Calculated properties

crystal, system, functional, remark, isotropic ⁶⁹Ga hyperfine coupling [MHz], principal ⁶⁹Ga hyperfine value (smallest in size) [MHz], principal ⁶⁹Ga hyperfine value (middle in size) [MHz], principal ⁶⁹Ga hyperfine value (largest in size) [MHz]
amorphous Ga2O3, "Ga atom (neighbours O at 1.89, 1.90, 1.91, 1.95 and 1.99 Å; nearest metal Ga at 2.85 Å; 4.05 Å from the defect) at an O vacancy (charge +1; the missing O was bonded to 3 Ga; nearest metals Ga at 1.7 Å, Ga at 1.7 Å, Ga at 2.5 Å, Ga at 3.1 Å and Ga at 3.1 Å)", r²SCAN, not checked against measurements; a learned potential made the glass; this method's Ga and In couplings were 30 to 70% too small in two measured radicals; the isotropic part lacks core polarization; this form is never the stable one in HSE06, 55.1, 53.1, 53.4, 58.8
amorphous InGaZnO4, "Ga atom (neighbours O at 1.81, 1.84, 1.84 and 1.91 Å; nearest metal In at 2.93 Å; 2.99 Å from the defect) at interstitial H (charge 0; as H on metal; nearest metals Zn at 1.8 Å, Zn at 2.7 Å, Ga at 3.0 Å, Ga at 3.3 Å and Ga at 3.3 Å)", LAK on r2SCAN geometries, a learned potential made the glass; the isotropic part lacks core polarization; this form is never the stable one in HSE06, -19.0, -18.4, -18.9, -19.5